First-principles data

When Ba5 Pd6 (Cmmm, No. 65) is calculated with r2SCAN, from the optical spectrum, the ω_p,intra is 1.72 eV.
We ran r2SCAN, from the optical spectrum on Sc4 Se8 Y3 (R-3m, No. 166) and found that its ω_p,intra is 4.04 eV.
We ran r2SCAN, from the optical spectrum on Li1 O1 Sr1 (P4/nmm, No. 129) and found that its ω_p,intra is 2.94 eV.
We ran r2SCAN, from the optical spectrum on Al2 Ca1 (P6/mmm, No. 191) and found that its ω_p,intra is 5.75 eV.
When Na5Cd12In12 (I-43m) is calculated with r2SCAN, from the optical spectrum, the ω_p,intra is 3.25 eV.
We ran PBEsol, from the optical spectrum on Mg1 Pt1 Sn1 (F-43m, No. 216) (wavelength: 633, thickness: 10) and found that its ω_p,intra is 7.21 eV.
We ran r2SCAN, from the optical spectrum on Li4Au2InSn (R3m) and found that its ω_p,intra is 6.62 eV.
We ran r2SCAN, from the optical spectrum on Ca6 N14 Ta7 (R-3, No. 148) and found that its ω_p,intra is 3.45 eV.
We ran r2SCAN+rVV10, from the optical spectrum on In1 Sb7 Sn4 (P2_1/m, No. 11) and found that its ω_p,intra is 4.21 eV.
When Cs8 Sb1 (I4/m, No. 87) is calculated with r2SCAN, from the optical spectrum, the ω_p,intra is 1.78 eV.
We ran r2SCAN, from the optical spectrum on Ga1 Mn1 Pt1 (F-43m, No. 216) and found that its ω_p,intra is 4.54 eV.
We ran r2SCAN+rVV10, from the optical spectrum on Ba7 O21 Sb3 Sn4 (R-3m, No. 166) and found that its ω_p,intra is 3.16 eV.